Simulation summary

Crystal, Method, Remark, Result
"Im-3m W (110) deposited on Pnma CaSnO3 (001), lattice match 2", r2SCAN+rVV10, -, minimum interfacial distance 2.02 Å; interfacial dipole shift 1.37 eV
NiGa/InGaP2 (001) contact, DFT (r2SCAN), -, specific interfacial energy 0.434 J/m²
amorphous Ti0.6Ga0.4O1.8/GaN heterojunction, r2SCAN with hybrid band edges, a learned potential made the glass, valence band offset (barrier for holes) 0.965 eV
MgBr2/WSTe van der Waals heterostructure, r2SCAN+rVV10, -, areal binding energy 12.5 meV/Å²; van der Waals gap 3.82 Å; dipole-induced potential step at the interface -0.0752 eV
Fm-3m Co2FeSi (111) deposited on I-42m Ag2BaGeS4 (100), r2SCAN+rVV10, this method failed a lab check: work of separation, work of separation 2.08 J/m²
P-3m1 La2O2Se (0001)/P21/m HfS3 (001) heterojunction, r2SCAN+rVV10 with HSE06 band edges, -, VBM of La2O2Se relative to HfS3 1.68 eV; CBM of La2O2Se relative to HfS3 3.00 eV
Pca21 ZrO2 (110) deposited on Ia-3 In2O3 (110), r2SCAN+rVV10, -, work of separation 3.00 J/m²; minimum interfacial distance 2.07 Å; interfacial dipole shift 0.154 eV
MoTa on amorphous Al2O3, DFT (r2SCAN), a learned potential made the glass, work function of the separated electrode 4.00 eV; unrelaxed W_ad 2.68 J/m²